DFT results

compound & symmetry & theory & remark & net spin moment [μ_B/atom] & expt. \\
\hline
NiO & Fm-3m & DFT-LDA & in its own antiferromagnetic order & 0.0 & - \\
hcp scandium & #194 & BLYP & - & 0.0 & - \\
EuO & Fm-3m & B3LYP & - & 3.5 & saturation moment per atom 3.5 μB (rock salt, low-temperature limit) \\
orthorhombic copper metagermanate & #51 & PBE+D3 & in its own antiferromagnetic order & 0.0 & - \\
GdRh2Si2 & I4/mmm & HSE06 hybrid DFT & in its own antiferromagnetic order & 0.0 & - \\
ilmenite-type manganese metatitanate & - & optB86b-vdW & in its own antiferromagnetic order & 0.0 & - \\
hcp cobalt metal & - & r2SCAN meta-GGA & - & 1.7 & saturation moment per atom 1.74 μB (hcp, bulk) \\
BaEu$_{2}$ZnO$_{5}$ & #62 & RPBE & - & 1.3 & - \\
D8m pentavanadium trisilicide & - & vdW-DF2 & - & 0.0 & - \\
CeIn$_{3}$ & #221 & rVV10 & in its own antiferromagnetic order & 0.0 & - \\
La$_{3}$Si$_{2}$ & #127 & vdW-DF3-opt2 & - & 0.0 & - \\
cubic perovskite potassium trifluorocobaltate(II) & - & r2SCAN0 & in its own antiferromagnetic order & 0.0 & - \\